We ran r2SCAN+rVV10 on a surface O atom (bonded to 3 Hf, and to Hf of the adsorbate; 1.2 Å below the adsorbate-free surface's top heavy atom) beside reacted HfCl4 (split into Cl3Hf (on Hf and O) and Cl (on Hf)) on hydroxylated monoclinic HfO2(-111), with 2.3 terminal OH and 2.3 bridging OH per nm² (coverage 0.76 per nm²) (remark: other products may be lower) and found that its smallest bonded O–Hf distance is 2.16 Å, its d_max(O–Hf) is 2.43 Å and its length of the O-Hf bond to the adsorbed species is 2.21 Å.